formula & symmetry & system & method & remark & result \\
\hline
TiNbCo6 & P4/mmm & - & r²SCAN & - & density of electronic states g(E) within roughly 0.4 eV on either side of the Fermi level 0.937 states/eV per atom \\
SnPtSe4 & P-3m1 & Cr substituting for Sn, 1 in 4 & PBE & - & density of electronic states g(E) within roughly 0.4 eV on either side of the Fermi level 0.217 states/eV per atom; spin polarization near EF -8.32 %; M_tot per cell 2.862 Bohr magnetons; maximum atom-resolved spin moment 3.200 Bohr magnetons \\
MoSi2C3 & P3m1 & neutral Mo vacancy (site 1 of 2), 48-atom cell & PBEsol & - & density of electronic states g(E) within roughly 0.4 eV on either side of the Fermi level 0.237 states/eV per atom \\
vanadium diselenide (VSe2) & - & Nb_V in a sheet, +1.5% in-plane biaxial strain, 25% Nb doping & PBEsol & not the ground state & density of electronic states g(E) within roughly 0.4 eV on either side of the Fermi level 0.611 states/eV per atom; spin polarization near EF -1.30 % \\
zirconium ruthenium phosphide (ZrRuP) & P31m, No. 157 & - & r²SCAN & - & density of electronic states g(E) within roughly 0.4 eV on either side of the Fermi level 0.488 states/eV per atom \\
Cu2TiCr3S8 & R-3m & - & PBEsol & - & density of electronic states g(E) within roughly 0.4 eV on either side of the Fermi level 0.341 states/eV per atom; spin polarization near EF 49.13 %; maximum atom-resolved spin moment 2.611 Bohr magnetons; energy relative to the composition-weighted average of CuTi2S4 and CuCr2S4 in their Fd-3m forms -1.637 meV atom⁻¹ \\
MnPd2Li & Fm-3m, No. 225 & - & r²SCAN & - & density of electronic states g(E) within roughly 0.4 eV on either side of the Fermi level 0.244 states/eV per atom; spin polarization near EF -8.42 %; maximum atom-resolved spin moment 4.111 Bohr magnetons \\
TiNb2MoSi8 & C222 & neutral Si vacancy (next to 1 Mo, 2 Nb, 9 Si and 2 Ti), 24-atom cell & AM05 & - & density of electronic states g(E) within roughly 0.4 eV on either side of the Fermi level 0.385 states/eV per atom \\
osbornite (titanium nitride) & - & H_i[0], 32-atom simulation cell & PBE & - & density of electronic states g(E) within roughly 0.4 eV on either side of the Fermi level 0.409 states/eV per atom \\
TiSnS3Se & Ima2 & neutral Sn vacancy, 24-atom cell & PBE & - & density of electronic states g(E) within roughly 0.4 eV on either side of the Fermi level 0.241 states/eV per atom \\
AlMo3C2N2 & P-3m1 & O substituting for N, 25% O & PBEsol & - & density of electronic states g(E) within roughly 0.4 eV on either side of the Fermi level 0.255 states/eV per atom \\
HfWO4 & F222, No. 22 & - & PBEsol & - & density of electronic states g(E) within roughly 0.4 eV on either side of the Fermi level 0.455 states/eV per atom \\